Calculated properties

We ran r2SCAN on a Ga dangling bond with two As and one O back-bond near the Al2O3/cation-terminated In0.5Ga0.5As(001) interface (0.5 Å into the In0.5Ga0.5As from interface 2, the lower cation-terminated (001) face of In0.5Ga0.5As against Al2O3, total charge 0, reaction: Ga• + H2 → Ga-H + H) (remark: one path at one site in one model; not checked against measurements) and found that its total-energy change from separated reactants to separated products is 1.65 eV. We ran r2SCAN+rVV10 on the ligand transfer F* + B(OCH3)3 → OCH3* + BF(OCH3)2, which hands OCH3 to a top Hf atom (originally bonded to 5 F and 3 O) on fluorinated monoclinic HfO2(-111), with 18.3 F per nm² (1.31 nm² cell) (remark: other bonds change too; the product has a lower form; the starting site has a lower form; the surface is metastable, as it has a lower form) and found that its d_O-Hf (new bond, product) is 1.88 Å. When an In atom (bonded to 5 O and 1 H; to 5 O without the defect; 2.13 Å from the defect) at interstitial H (charge -1; as H on metal; nearest metals In at 1.8 Å, In at 2.1 Å, In at 2.8 Å, In at 3.1 Å and In at 3.2 Å) in amorphous oxide of In and Zn in the atomic ratio 5:1 is calculated with r2SCAN (remark: not checked against measurements; a learned potential made the glass; usually not the lowest form at this charge; without the cell's charged background, about 0.2 eV higher per unit of positive charge; with the core hole its sign may differ), the initial-state In 1s binding energy relative to the average for indium in the defect-free film is 0.04 eV and the initial-state chemical shift of the In 1s XPS binding energy from the same atom's defect-free value is -0.33 eV. When Co on Ti's site in rutile TiO2 [P42/mnm] (charge +2, spin 3/2, about Cs symmetry, nucleus: O with 3 Ti at 1.87 to 2.14 Å, 2.72 Å from the atom with the most spin) is calculated with HSE06 (remark: a lower, rearranged state exists), the integrated p spin density inside the atomic PAW sphere is 0.046 electrons. We ran DD-PBE0 on HSE06 geometries on the titanium-phosphorus pair (TiSi–PSi) in β-silicon nitride (charge -2, spin 1/2, about C1 symmetry, nucleus: Si with 4 N at 1.67 to 1.75 Å, 3.1 Å from the atom with the most spin) (remark: the isotropic part lacks core polarization) and found that its Fermi-contact hyperfine coupling a for silicon-29 is -17.7 MHz and its ²⁹Si anisotropic HFCC A_aniso (A∥ = A_iso + 2A_aniso) is -1.17 MHz. When initially bare Ir(100), after adsorbing 10.2 Cl per nm² (1.18 nm² cell) is calculated with rev-vdW-DF2//r2SCAN+rVV10 (remark: r2SCAN+rVV10 missed its lab check on level shifts), the work function Φ is 5.77 eV and the work-function difference, modified minus unmodified surface is -0.03 eV. When the aqueous reaction H2O + Si(OH)3(SiH(SiH3)2) → Si(OH)4 + SiH2(SiH3)2 (undissociated molecules at 1 mol/L in pure water, no explicit solvent) is calculated with ωB97M-V/C-PCM//B3LYP-D4 (remark: checked against only a few measurements), the G(products) − G(reactants) at 25 °C is -124.3 kJ/mol. When one additional C atom incorporated in an amorphous Ta4N matrix (in one cell, at the highest saddle of the easiest endless path, with nearby atoms Ta 2.03, Ta 2.04, Ta 2.25, Ta 2.26, Ta 2.28 Å away, without zero-point energy) is calculated with r2SCAN (remark: not checked against measurements; for H in metallic glasses such barriers are mostly above the measured ones; a learned potential made the glass), the activation energy of permeation per atom, from diamond is 0.65 eV. When the reaction SiIN(C(CH3)(NCH3))(CH3)* → Me-amd* + SiI* on Co/Si-terminated CoSi2(110) (Me-amd: N,N'-dimethylacetamidinate) is calculated with RPBE//rev-vdW-DF2 (remark: not checked against measurements), the ΔrE for separately adsorbed species is -1.01 eV. When CH3OH(ads) → CH3O(ads) + H(ads) on Me-amd-precovered (2.4 nm⁻²) Ru(10-15) (1.69 nm² cell, Me-amd: N,N'-dimethylacetamidinate) is calculated with optB88-vdW//rev-vdW-DF2 (remark: not checked against measurements), the ΔrE for separately adsorbed species is -0.36 eV. We ran PBEsol ΔSCF on HSE06 geometries on an O atom (bonded to 3 Zr at 2.02 to 2.28 Å; 4.1 Å from the defect's centre; 5.0 Å into the amorphous ZrO2 from the other interface) at interstitial H (charge -1; 5.2 Å into the amorphous ZrO2 from the interface) in a stack of a-ZrO2 on a-Al2O3 (remark: atoms' shifts narrowly missed their lab check; one small model of the interface; includes a wider rearrangement of the stack) and found that its O 1s core-level shift relative to the same atom in the defect-free structure is -0.30 eV, its O 1s binding-energy shift excluding final-state screening, vs. the same atom with no defect is -0.23 eV and its core-hole screening contribution to the O 1s shift with respect to the same atom in the absence of the defect is -0.07 eV. When the reaction H2O(g) + C2H5* → OH* + C2H6(g) (exchange with a surface group; the molecule's H atom bonds to the surface group's C atom, and the rest of the molecule stays on the surface) at a surface Al atom on AlN(0001) otherwise covered with H (H on three top atoms in four, a neighbouring Al bears H, 1.00 nm² cell) is calculated with RPBE//r2SCAN+rVV10 (remark: not checked against measurements; the surface rearranged as it relaxed), the activation energy Ea measured from the adsorbed state is 0.97 eV, the ΔETS (vs. separated reactants) is -0.46 eV and the reverse activation barrier Ea,r with respect to the adsorbed products is 1.35 eV. When an O atom (bonded to 3 In and 1 Ga; 3.13 Å from the defect) at interstitial H (charge -1; as H on metal; nearest metals In at 1.8 Å, Ga at 2.0 Å, Zn at 2.0 Å, Ga at 2.8 Å and Ga at 3.1 Å) in a-InGaZnO (In:Ga:Zn = 3:2:1) is calculated with LAK on r2SCAN geometries (remark: such values missed their lab check; a learned potential made the glass; usually not the lowest form at this charge), the ¹⁷O quadrupole coupling C_Q (eQV_zz/h) is -1.59 MHz. When an O vacancy with one H 4.1 Å away (charge 0; as H on metal; the missing O was bonded to 1 In and 2 Ga; the metals nearest to the vacant site are In at 1.7 Å, Ga at 2.3 Å, Zn at 2.3 Å, Zn at 3.8 Å and Ga at 3.8 Å) in low-density a-InGaZnO4 (ρ = 4.75 g/cm³) is calculated with HSE06 (remark: not checked against measurements; a learned potential made the glass), the energy measured from the midpoint of the two neighbouring charge states' energies (never thermodynamically stable if positive) is 2.01 eV. We ran r2SCAN+rVV10 on the reaction O-Ta(NMe2)4* → O-TaH(NMe2)3* + MeN=CH2 (β-hydride elimination; following O-H* + Ta(NMe2)5 → O-Ta(NMe2)4* + HNMe2; the grafted Ta is bonded to one O of the surface) on hydroxylated α-cristobalite SiO2(101) (single silanols, 4.9 OH/nm²) (1.63 nm² cell) (remark: not checked against measurements) and found that its reaction energy to the separated products is 2.24 eV, its best-site reaction energy to the separated products is 2.02 eV, its E_adsorbed products − E_reactants, before desorption is 1.72 eV and its E_des of the gas-phase product is 0.52 eV. We ran RPBE on cubic InAs (indium(III) arsenide) [F-43m] (in compression along [111], other stresses relaxed) (remark: past the first instability in r2SCAN) and found that its compressive load per unit instantaneous area at 20% axial shortening is 11.7 GPa, its compressive load per unit instantaneous area at 22% axial shortening is 11.8 GPa, its compressive load per unit instantaneous area at 23% axial shortening is 11.6 GPa and its compressive load per unit instantaneous area at 24% axial shortening is 10.8 GPa. We ran r2SCAN+rVV10//rev-vdW-DF2 on the reaction SiH3CH3* → CH3* + SiH3* on Si-terminated IrSi(011) (axes b < a < c) precovered with 8.9 CH3 per nm² (1.57 nm² cell) (remark: the same calculation in rev-vdW-DF2 missed its lab check on clean surfaces' barriers; the layer rearranges into a lower form than its reference; the layer has a lower arrangement that the search missed; the barrier may be too high, as the path starts above the reactants' lowest state; counts from the reactant's rearranged layer; the top may be too high, as its layer is in a higher form than the reactant's; the barrier may be too low, as DFT didn't follow the whole path) and found that its reaction barrier measured from the adsorbed reactant is 2.94 eV. We ran PBEsol on HSE06 geometries on the oxygen-niobium pair (O_i–Nb_Zr) in m-zirconium dioxide (charge -2, spin 1/2, about C1 symmetry, nucleus: Zr with 7 O at 2.05 to 2.38 Å, 3.42 Å from the atom with the most spin) (remark: hardly checked against measurements for such a metal; the isotropic part is numerically unsure by about 3 MHz; the isotropic part lacks core polarization) and found that its isotropic hyperfine parameter a for zirconium-91 is -5.24 MHz. We ran DD-r2SCAN on a tellurium vacancy (VTe) in ZnTe (zinc telluride) (net spin 0 μB at charge +2 and 1 μB at charge +1) (remark: one charge is never the lowest (negative U); one vibration describes it poorly; from an extrapolated curve; such barriers missed their lab check, and real ones can be far lower) and found that its classical electron trapping barrier from configuration-coordinate potential energy curves, defect charge +2 before capture is 0.11 eV and its classical hole-capture energy barrier from the crossing of the configuration-coordinate curves, initial charge +1 is 0.12 eV. When an O atom (bonded to 4 In; 3.40 Å from the defect) at an O vacancy holding one H (charge -1; as H on metal; the missing O was bonded to 3 In and 1 Zn; nearest metals In at 2.0 Å, In at 2.0 Å, Zn at 2.3 Å, In at 2.7 Å and Zn at 3.2 Å) in a-InGaZnO (In:Ga:Zn = 4:2:3) is calculated with LAK on r2SCAN geometries (remark: such values missed their lab check; a learned potential made the glass; it may ionize in a larger cell; metals trap two of the electrons, and in HSE06 such forms are almost never as stable as charge +1), the ¹⁷O quadrupole coupling C_Q (eQV_zz/h) is 2.45 MHz. We ran PBEsol on HSE06 geometries on the oxygen-selenium pair (O_i–Se_Si) in Si (silicon) (charge +1, spin 1/2, about Cs symmetry, nucleus: Si with 4 Si at 2.35 to 2.36 Å, 5.83 Å from the atom with the most spin, mean of 2 alike) (remark: probably depends on the cell's size) and found that its atomic spin population (Voronoi partitioning) is 0.008 electrons. We ran r2SCAN on potassium diffusion via vacancies in orthorhombic MoN (molybdenum mononitride) [Pnma] (on Mo's site, paired with a vacancy of Mo, axes b < c < a, rich limits set by the pure elements or spontaneous vacancies, ignoring other compounds) (remark: this method missed its lab check; the perfect host can distort, which makes this less sure; a structure wasn't relaxed in its final electronic state; diffusion in real samples may be far faster) and found that its Mo-rich activation energy for diffusion via equilibrium vacancies is 2.97 eV and its N-rich activation energy for diffusion via equilibrium vacancies is 1.95 eV. We ran optB88-vdW//rev-vdW-DF2 on the dissociation of adsorbed SiH3Cl into adsorbed SiH3 and Cl on the Br-covered, Si-terminated Mo3Si(110) surface (7.4 Br nm⁻²) (1.35 nm² cell) (remark: the same calculation in rev-vdW-DF2 missed its lab check on clean surfaces' barriers; the layer rearranges into a higher form than its reference, and a lower one may exist) and found that its reaction barrier measured from the adsorbed reactant is 1.44 eV and its transition-state energy relative to the gas-phase reactant is 1.10 eV. When the etch step *TaF3 + *F → TaF4(g) (the Ta is an adatom, and takes F from the terrace) on Ta(110) with a terrace F coverage of 0.8 nm⁻² (1.23 nm² cell) is calculated with RPBE//r2SCAN+rVV10 (remark: not checked against measurements; a higher saddle may lie on the way; the open-shell product is less sure), the Ea,overall (largest rise from any state to a later one, incl. desorption) is 2.27 eV.